We ran PBEsol on r2SCAN geometries on an extra Li atom in porous organosilicate dielectric (SiCOH) with 2 CH3 : 3 Si (q = +1, E_F = E_g/2 above the VBM, average of the lowest-energy sites of all cells) (remark: not checked against measurements; the glass is a bond-switching model) and found that its solution energy (against bulk Li) is -1.34 eV and its solution energy (against a free Li atom) is -3.01 eV. When one triplet O2 molecule in a-SiC:H with 42 at.% H (modeled as Si₄₀C₄₄H₆₀) (most favorable site in one cell, center to nearest glass atom 2.24 Å before insertion, shortest contact after insertion 2.42 Å for O–H) is calculated with r2SCAN on r2SCAN+rVV10 geometries (remark: not checked against measurements; the glass is a bond-switching model; the search can miss sites where the gas takes an electron or reacts), the solution energy (from the free gas, negative if bound) is 0.10 eV.